Computed values

With r2SCAN meta-GGA, we obtain for orthorhombic LaIrIn₂ in Pbcm, No. 57 a net spin moment of 0.0 μ_B/atom.
With r2SCAN meta-GGA, we obtain for tetragonal GdOCl in P4/nmm, No. 129 a net spin moment of 0.0 μ_B/atom.
With r²SCAN+rVV10, we obtain for cubic Ho₄Sb₃Te in Pm3̄m, No. 221 (remark: 4f moments left out) a net spin moment of 0.0 μ_B/atom.
With HSE06 hybrid DFT, we obtain for rhombohedral Sc₃AlO₆ in R3̄, No. 148 a net spin moment of 0.0 μ_B/atom.
Calculations on NbV3O8 in Cm with r²SCAN+U yield a net spin moment of 0.0 μ_B/atom.
Calculations on trigonal TiAl₄C₄ in P3̄m1, No. 164 with r2SCAN meta-GGA yield a net spin moment of 0.0 μ_B/atom.
With r2SCAN meta-GGA, we obtain for monoclinic Y₄CoCu₃ in Pm, No. 6 a net spin moment of 0.0 μ_B/atom.
Calculations on In4As3Te in I-42m with r2SCAN meta-GGA yield a net spin moment of 0.0 μ_B/atom.
With HSE06 hybrid DFT, we obtain for cubic Zr₃Ni₃Sb₄ in I4̄3d, No. 220 a net spin moment of 0.0 μ_B/atom.
With r2SCAN meta-GGA, we obtain for monoclinic In₃O₃(BO₃) in Cm, No. 8 a net spin moment of 0.0 μ_B/atom.
With r2SCAN meta-GGA, we obtain for Sc2MgO in R-3m a net spin moment of 0.0 μ_B/atom.
Calculations on tetragonal TlIn₃Se₄ in I422, No. 97 with r²SCAN+rVV10 yield a net spin moment of 0.0 μ_B/atom.
With r2SCAN meta-GGA, we obtain for monoclinic Zn₂Sn₂Sb₃P in C2, No. 5 a net spin moment of 0.0 μ_B/atom.
With r2SCAN meta-GGA, we obtain for orthorhombic CuGaTeSe in Pmm2, No. 25 a net spin moment of 0.0 μ_B/atom.
With r²SCANh, we obtain for defect chalcopyrite HgGa2Se4 in I-4 a net spin moment of 0.0 μ_B/atom.
Calculations on CaCu3Ge2 in P6/mmm with r2SCAN meta-GGA yield a net spin moment of 0.0 μ_B/atom.